First-principles data

Compound; Space group; Case; Functional; Calculated min. direct gap [eV]; experiment
hexagonal tungsten disulfide (WS₂); P6₃/mmc, no. 194; two-dimensional crystal, 1 layer thick; rev-vdW-DF2; 1.917; bulk WS2 (P63/mmc): smallest direct gap = 1.98 eV (300 K, A exciton transition energy, exciton binding not added)